Simulation summary

HSE06 predicts that the (001) surface plane of tetragonal BiLaOS₂ (outermost layer S, subsurface Bi, from the bulk band edges) has an E_vac − E_VBM of 5.42 eV. HSE06 gives the (10-14) surface plane of rhombohedral BaNb₂O₁₁P₂ (space group No. 167) (outermost layer O, subsurface O, O and Nb, from the bulk band edges) an E_vac − E_VBM of 10.19 eV. HSE06 predicts that the (011) surface of C8H12Cu2O8P2 (space group P21/c) (ending in half a plane of H over 3 H, from the bulk band edges) has an E_vac − E_VBM of 6.44 eV. r²SCAN+rVV10 gives the (110) surface plane of triclinic C₈H₈DyNO₉ (space group No. 2) (outermost layer O, subsurface 3 H, from the bulk band edges) (remark: 4f levels left out) an E_vac − E_VBM of 6.36 eV.